Calculated properties

With N12, we obtain for a (11-20)-oriented surface of rhombohedral Pd2AgCuIn (space group R3m) (film thickness 4.3 Å) (remark: doubtful: it includes the strain energy of another functional's geometry) a specific surface energy of 1.1 J/m².

With HSE06 hybrid DFT, we obtain for the (11-20) surface of HfZrN2 (space group P63/mmc) (6.3 Å film) a work function of 3.3 eV.

With BEEF-vdW, we obtain for a (001)-oriented surface of monoclinic Cr2ZrS4 (space group C2/m) (film thickness 16.2 Å) (remark: doubtful: it includes the strain energy of another functional's geometry) a specific surface energy of 0.4 J/m².

Calculations on the neutral In self-interstitial (In(i)) in monoclinic ordered In0.5Ga0.5P (space group Cm) (32-atom host supercell, chemical potentials taken from the elemental phases) with DFT (PBEsol) yield a formation enthalpy of 3.5 eV.

Calculations on a neutral N-on-C antisite defect (NC) (3-fold site) in rhombohedral K3CuC4N4 (space group R3c) (24-atom host supercell, chemical potentials taken from the elemental phases) with r²SCAN+rVV10 yield a formation enthalpy of 1.0 eV.

Calculations on a (110)-oriented surface of tetragonal MgHfZrAg (space group P4mm) (film thickness 4.5 Å) with HSE06 hybrid DFT yield a work function of 3.5 eV.

Calculations on a (110)-oriented surface of tetragonal Ba5Ag (space group P4/mmm) (film thickness 8.8 Å) with r2SCAN meta-GGA yield a specific surface energy of 0.3 J/m².

With r²SCAN+rVV10, we obtain for a neutral Ge-on-Sn antisite defect (GeSn) (next to 3 Ge and 1 Sn) in monoclinic ordered Sn0.25Si0.25Ge0.5 (space group Pm) (32-atom host supercell, chemical potentials taken from the elemental phases) a formation enthalpy of -0.1 eV.